{"formula": "tetragonal VTe4", "sg": "P4/nbm", "xc": "r2SCAN+rVV10", "NN Te–Te separation [angstrom]": 2.86, "nearest-neighbour V–Te distance [angstrom]": 2.88}